First-principles data

formula; system; method; remark; result
short-circuited thin-film capacitor of (001)-oriented P4mm PbTiO3 contacted by the RuO2 planes of two SrRuO3(001) electrodes; 17 cation planes thick, ending in PbO, at -3% biaxial strain, cubic perovskite SrRuO3 strained to fit the film, abrupt single-domain model, at the interface that the polarization points toward; r2SCAN+rVV10; not checked against measurements; "distance between the film's outermost cation plane and the first electrode plane 1.71 Å; interface-plane rumpling on the electrode side 0.24 Å; electrode Bader charge (half nearest the interface) -3.76 e/nm²; avg. Bader charge, outermost film O -1.18 e; height of the film's outermost O atom relative to its last cation plane -0.49 Å"
a shorted capacitor of wurtzite Ga0.67Sc0.33N (0001) between Mo-ended MoN(0001) electrodes; 8 cation planes thick, ordered alloy with zigzag chains of the rarer cation, NiAs-type MoN strained to fit the film, single domain, at the interface that the polarization points away from; r2SCAN+rVV10; "not checked against measurements; an interface reacted"; "distance between the film's outermost cation plane and the first electrode plane 2.48 Å; interface-plane rumpling on the electrode side 0.08 Å; electrode Bader charge (half nearest the interface) 7.79 e/nm²; avg. Bader charge, outermost film N -1.38 e; height of the film's outermost N atom relative to its last cation plane 1.23 Å"
short-circuited TiN(111)/Hf0.5Zr0.5O2(001)/TiN(111) capacitor with a polar Pca2_1 film and Ti-terminated electrodes; 6 cation planes thick, ordered alloy, rock-salt TiN strained to fit the film, abrupt single-domain model, polarization counted from cubic fluorite, at the interface that the polarization points away from; r2SCAN+rVV10; "not checked against measurements; the film became distorted at an interface"; "distance between the film's outermost cation plane and the first electrode plane 2.76 Å; interface-plane rumpling on the electrode side 0.18 Å; electrode Bader charge (half nearest the interface) 6.07 e/nm²; avg. Bader charge, outermost film O -1.40 e; height of the film's outermost O atom relative to its last cation plane 1.66 Å"
a shorted capacitor of tetragonal (P4mm) KNbO3 (001) between Al(001) electrodes; 16 cation planes thick, ending in NbO2 below and KO above, fcc Al strained to fit the film, abrupt single-domain model, polarized toward the top interface, at the interface that the polarization points away from; r2SCAN+rVV10; "not checked against measurements; an electrode reconstructed"; "distance between the film's outermost cation plane and the first electrode plane 2.25 Å; interface-plane rumpling on the electrode side 0.03 Å; electrode Bader charge (half nearest the interface) 5.26 e/nm²; avg. Bader charge, outermost film O -1.42 e; height of the film's outermost O atom relative to its last cation plane 0.32 Å"
FE BaTiO3 (tetragonal, P4mm, (001) orientation) between the Ni-terminated faces of two NiAl(001) electrodes shorted together; 16 cation planes thick, ending in TiO2 below and BaO above, CsCl-type NiAl strained to fit the film, abrupt single-domain model, polarized toward the top interface, at the interface that the polarization points toward; r2SCAN+rVV10; not checked against measurements; "distance between the film's outermost cation plane and the first electrode plane 2.82 Å; interface-plane rumpling on the electrode side 0.14 Å; electrode Bader charge (half nearest the interface) -1.46 e/nm²; avg. Bader charge, outermost film O -1.24 e; height of the film's outermost O atom relative to its last cation plane -0.12 Å"
short-circuited Ag(001)/BaTiO3(001)/Ag(001) capacitor with a tetragonal P4mm film; 17 cation planes thick, ending in TiO2, fcc Ag strained to fit the film, abrupt single-domain model, at the interface that the polarization points toward; r2SCAN+rVV10; not checked against measurements; "distance between the film's outermost cation plane and the first electrode plane 2.50 Å; interface-plane rumpling on the electrode side 0.00 Å; electrode Bader charge (half nearest the interface) 1.04 e/nm²; avg. Bader charge, outermost film O -1.23 e; height of the film's outermost O atom relative to its last cation plane 0.14 Å"
short-circuited thin-film capacitor of (001)-oriented P4mm BaTiO3 contacted by the RuO2 planes of two SrRuO3(001) electrodes; 17 cation planes thick, ending in BaO, cubic perovskite SrRuO3 strained to fit the film, abrupt single-domain model, with Pb in place of all the outermost cations at its top interface, polarized away from the top interface, at the interface that the polarization points away from; r2SCAN+rVV10; not checked against measurements; "distance between the film's outermost cation plane and the first electrode plane 2.10 Å; interface-plane rumpling on the electrode side 0.06 Å; electrode Bader charge (half nearest the interface) -0.65 e/nm²; avg. Bader charge, outermost film O -1.13 e; height of the film's outermost O atom relative to its last cation plane 0.11 Å"
shorted MIM capacitor with a monoclinic (P21/c) Hf0.5Zr0.5O2(001) dielectric and W(110) electrodes; 8 cation planes thick, ordered alloy, clamped to the polar phase's lattice, twofold axis a along the polar phase's long axis, bcc W strained to fit the film, abrupt single-domain model, at the narrower of its two interfaces; r2SCAN+rVV10; "not checked against measurements; the film reconstructed here"; "distance between the film's outermost cation plane and the first electrode plane 2.75 Å; interface-plane rumpling on the electrode side 0.30 Å; electrode Bader charge (half nearest the interface) 1.49 e/nm²; avg. Bader charge, outermost film O -1.27 e; height of the film's outermost O atom relative to its last cation plane 1.23 Å"
a shorted capacitor of polar (Pca21) Hf0.5Zr0.5O2 (001) between Zr-ended ZrB2(0001) electrodes; 8 cation planes thick, ordered alloy, AlB2-type ZrB2 strained to fit the film, abrupt single-domain model, polarization counted from cubic fluorite, at the interface that the polarization points toward; r2SCAN+rVV10; "not checked against measurements; the film became distorted at an interface; the film reconstructed here"; "distance between the film's outermost cation plane and the first electrode plane 2.84 Å; interface-plane rumpling on the electrode side 0.15 Å; electrode Bader charge (half nearest the interface) 5.62 e/nm²; avg. Bader charge, outermost film O -1.40 e; height of the film's outermost O atom relative to its last cation plane 1.57 Å"
short-circuited Au(111)/HfO2(001)/Au(111) capacitor with a polar Pca2_1 film; 8 cation planes thick, fcc Au strained to fit the film, abrupt single-domain model, polarization counted from cubic fluorite, at the interface that the polarization points away from; r2SCAN+rVV10; "not checked against measurements; an electrode reconstructed; the film reconstructed here"; "distance between the film's outermost cation plane and the first electrode plane 3.30 Å; interface-plane rumpling on the electrode side 0.29 Å; electrode Bader charge (half nearest the interface) 1.78 e/nm²; avg. Bader charge, outermost film O -1.21 e; height of the film's outermost O atom relative to its last cation plane 1.26 Å"
a shorted capacitor of polar (Pca21) ZrO2 (111) between V-ended VN(111) electrodes; 6 cation planes thick, rock-salt VN strained to fit the film, abrupt single-domain model, polarization counted from cubic fluorite, at the interface that the polarization points away from; r2SCAN+rVV10; "not checked against measurements; the electrode is strained by up to 6.5%; an electrode reconstructed; the film became distorted at an interface"; "distance between the film's outermost cation plane and the first electrode plane 2.62 Å; interface-plane rumpling on the electrode side 0.38 Å; electrode Bader charge (half nearest the interface) 4.49 e/nm²; avg. Bader charge, outermost film O -1.36 e; height of the film's outermost O atom relative to its last cation plane 1.29 Å"
a shorted capacitor of wurtzite AlN (0001) between Pt(111) electrodes; 6 cation planes thick, fcc Pt strained to fit the film, abrupt single-domain model, at the interface that the polarization points away from; r2SCAN+rVV10; "not checked against measurements; an electrode reconstructed"; "distance between the film's outermost cation plane and the first electrode plane 2.64 Å; interface-plane rumpling on the electrode side 0.34 Å; electrode Bader charge (half nearest the interface) 1.27 e/nm²; avg. Bader charge, outermost film N -1.94 e; height of the film's outermost N atom relative to its last cation plane 0.53 Å"
a shorted capacitor of polar (Pca21) Hf0.5Zr0.5O2 (111) between Ru(0001) electrodes; 6 cation planes thick, ordered alloy, hcp Ru strained to fit the film, abrupt single-domain model, polarization counted from cubic fluorite, with 1/2 O removed and 1/2 N added for each outermost cation at its top interface, polarized away from the top interface, at the interface that the polarization points toward; r2SCAN+rVV10; not checked against measurements; "distance between the film's outermost cation plane and the first electrode plane 2.79 Å; interface-plane rumpling on the electrode side 0.16 Å; electrode Bader charge (half nearest the interface) -0.83 e/nm²; avg. Bader charge, outermost film O -1.27 e; height of the film's outermost O atom relative to its last cation plane 0.78 Å"
short-circuited Rh(001)/PbTiO3(001)/Rh(001) capacitor with a tetragonal P4mm film; 17 cation planes thick, ending in TiO2, fcc Rh strained to fit the film, abrupt single-domain model, at the interface that the polarization points away from; r2SCAN+rVV10; not checked against measurements; "distance between the film's outermost cation plane and the first electrode plane 2.28 Å; interface-plane rumpling on the electrode side 0.00 Å; electrode Bader charge (half nearest the interface) 1.79 e/nm²; avg. Bader charge, outermost film O -1.12 e; height of the film's outermost O atom relative to its last cation plane 0.25 Å"
short-circuited Pt(001)/BaTiO3(001)/Pt(001) capacitor with a tetragonal P4mm film; 17 cation planes thick, ending in BaO, at -3% biaxial strain, fcc Pt strained to fit the film, single domain, at the interface that the polarization points toward; r2SCAN+rVV10; "not checked against measurements; an interface reacted"; "distance between the film's outermost cation plane and the first electrode plane 3.09 Å; interface-plane rumpling on the electrode side 0.03 Å; electrode Bader charge (half nearest the interface) -2.44 e/nm²; avg. Bader charge, outermost film O -1.25 e; height of the film's outermost O atom relative to its last cation plane -0.34 Å"
Cr(110)/wz-GaN(0001)/Cr(110) heterostructure under short-circuit conditions; 8 cation planes thick, bcc Cr strained to fit the film, single domain, at the interface that the polarization points away from; r2SCAN+rVV10; "not checked against measurements; an interface reacted"; "distance between the film's outermost cation plane and the first electrode plane 2.28 Å; interface-plane rumpling on the electrode side 0.64 Å; electrode Bader charge (half nearest the interface) 8.71 e/nm²; avg. Bader charge, outermost film N -1.60 e; height of the film's outermost N atom relative to its last cation plane 3.31 Å"
a shorted capacitor of wurtzite Al0.67Sc0.33N (0001) between Al(111) electrodes; 8 cation planes thick, ordered alloy with zigzag chains of the rarer cation, fcc Al strained to fit the film, abrupt single-domain model, with 1/3 O added for each outermost cation at its top interface, polarized toward the top interface, at the interface that the polarization points away from; r2SCAN+rVV10; "not checked against measurements; an electrode reconstructed"; "distance between the film's outermost cation plane and the first electrode plane 2.58 Å; interface-plane rumpling on the electrode side 0.86 Å; electrode Bader charge (half nearest the interface) 5.64 e/nm²; avg. Bader charge, outermost film N -2.28 e; height of the film's outermost N atom relative to its last cation plane 0.56 Å"
Pd(111)/wz-Al0.67Sc0.33N(0001)/Pd(111) heterostructure under short-circuit conditions; 8 cation planes thick, ordered alloy with zigzag chains of the rarer cation, fcc Pd strained to fit the film, abrupt single-domain model, at the interface that the polarization points toward; r2SCAN+rVV10; not checked against measurements; "distance between the film's outermost cation plane and the first electrode plane 2.28 Å; interface-plane rumpling on the electrode side 0.30 Å; electrode Bader charge (half nearest the interface) -4.86 e/nm²; avg. Bader charge, outermost film N -2.17 e; height of the film's outermost N atom relative to its last cation plane -0.44 Å"
a shorted capacitor of wurtzite Al0.67Sc0.33N (0001) on Pt(111) and under Ti-ended TiN(111); 8 cation planes thick, ordered alloy with zigzag chains of the rarer cation, fcc Pt and rock-salt TiN strained to fit the film, abrupt single-domain model, polarized toward the top interface, at the interface that the polarization points toward; r2SCAN+rVV10; "not checked against measurements; the top electrode is strained by up to 5.6%"; "distance between the film's outermost cation plane and the first electrode plane 2.60 Å; interface-plane rumpling on the electrode side 0.23 Å; electrode Bader charge (half nearest the interface) 0.14 e/nm²; avg. Bader charge, outermost film N -2.23 e; height of the film's outermost N atom relative to its last cation plane -0.48 Å"
short-circuited TaC(111)/ZrO2(001)/TaC(111) capacitor with a polar Pca2_1 film and C-terminated electrodes; 8 cation planes thick, rock-salt TaC strained to fit the film, abrupt single-domain model, polarization counted from cubic fluorite, at the interface that the polarization points toward; r2SCAN+rVV10; "not checked against measurements; an electrode reconstructed; the film reconstructed here"; "distance between the film's outermost cation plane and the first electrode plane 1.92 Å; interface-plane rumpling on the electrode side 0.22 Å; electrode Bader charge (half nearest the interface) -2.10 e/nm²; avg. Bader charge, outermost film O -1.26 e; height of the film's outermost O atom relative to its last cation plane 0.69 Å"
a shorted capacitor of tetragonal (P4mm) PbTiO3 (001) between Pt(001) electrodes; 17 cation planes thick, ending in TiO2, fcc Pt strained to fit the film, abrupt single-domain model, with Sn in place of all the outermost cations at its top interface, polarized away from the top interface, at the interface that the polarization points away from; r2SCAN+rVV10; not checked against measurements; "distance between the film's outermost cation plane and the first electrode plane 2.66 Å; interface-plane rumpling on the electrode side 0.00 Å; electrode Bader charge (half nearest the interface) 1.98 e/nm²; avg. Bader charge, outermost film O -1.17 e; height of the film's outermost O atom relative to its last cation plane 0.53 Å"
a shorted capacitor of tetragonal (P4mm) KNbO3 (001) between RuO2-ended SrRuO3(001) electrodes; 17 cation planes thick, ending in KO, cubic perovskite SrRuO3 strained to fit the film, abrupt single-domain model, at the interface that the polarization points toward; r2SCAN+rVV10; not checked against measurements; "distance between the film's outermost cation plane and the first electrode plane 1.95 Å; interface-plane rumpling on the electrode side 0.11 Å; electrode Bader charge (half nearest the interface) -0.02 e/nm²; avg. Bader charge, outermost film O -1.09 e; height of the film's outermost O atom relative to its last cation plane -0.10 Å"
short-circuited Mo(110)/Hf0.5Zr0.5O2(001)/Mo(110) capacitor with a polar Pca2_1 film; 8 cation planes thick, ordered alloy, at -2% biaxial strain, bcc Mo strained to fit the film, abrupt single-domain model, polarization counted from cubic fluorite, at the interface that the polarization points away from; r2SCAN+rVV10; not checked against measurements; "distance between the film's outermost cation plane and the first electrode plane 2.83 Å; interface-plane rumpling on the electrode side 0.33 Å; electrode Bader charge (half nearest the interface) 3.09 e/nm²; avg. Bader charge, outermost film O -1.24 e; height of the film's outermost O atom relative to its last cation plane 1.42 Å"
FE BaTiO3 (tetragonal, P4mm, (001) orientation) between the Ir-terminated faces of two IrAl(001) electrodes shorted together; 17 cation planes thick, ending in TiO2, CsCl-type IrAl strained to fit the film, abrupt single-domain model, at the interface that the polarization points away from; r2SCAN+rVV10; "not checked against measurements; the electrode is strained by up to 6.2%"; "distance between the film's outermost cation plane and the first electrode plane 2.12 Å; interface-plane rumpling on the electrode side 0.00 Å; electrode Bader charge (half nearest the interface) 0.82 e/nm²; avg. Bader charge, outermost film O -1.17 e; height of the film's outermost O atom relative to its last cation plane 0.04 Å"